Simulation summary

crystal; system; functional; remark; result
a free-standing (101) film of 8 cation layers cut from polar orthorhombic (Pca21) Hf0.5Zr0.5O2; polar axis c, Hf and Zr in alternate planes, with 4 H2O taken up on each face per 37 Å² cell; r2SCAN+rVV10; "not checked against measurements; the lowest empty level may be a vacuum state; it may have no barrier to the lower form; some molecules are loosely bound and turn easily; sensitive to the arrangement of H; only metastable; the k-mesh can miss a band edge"; "electron affinity of the positive polar surface 0.56 eV; depth of the conduction band minimum below the vacuum level of the negative polar face 2.80 eV; calculated electronic band gap (counting any surface states) 3.2 eV"
suspended 4-cation-layer-thick TiO₂ membrane cut parallel to the (101) plane of anatase (I41/amd); (2×1) cell, 4 H₂O(ads)/39 Å² on each side; one-shot HSE06 on r2SCAN+rVV10 orbitals and geometries; "not checked against measurements; some molecules are loosely bound and turn easily; sensitive to the arrangement of H; one-shot gaps come out too wide in this compound; the k-mesh can miss a band edge"; electron affinity measured from the bulk E_C to the mean of the two surface vacuum levels 4.25 eV
a free-standing (111) film of 3 cation layers cut from polar orthorhombic (Pca21) ZrO2; polar axis c, bare; one-shot HSE06 on r2SCAN+rVV10 orbitals and geometries; "not checked against measurements; the k-mesh can miss a band edge"; "electron affinity from the bulk CBM at the positive polar surface 2.06 eV; E_ea relative to the bulk conduction-band edge (negatively polarised face) 2.84 eV"
unsupported (1̄01) nanosheet comprising 8 cationic layers of m-HfO₂ (P21/c); both surfaces substituted, each with 1 × (3 O → 2 N) per 35 Å²; HSE06 on r2SCAN+rVV10 geometries; "not checked against measurements; the k-mesh can miss a band edge"; electron affinity measured from the bulk E_C to the mean of the two surface vacuum levels 2.05 eV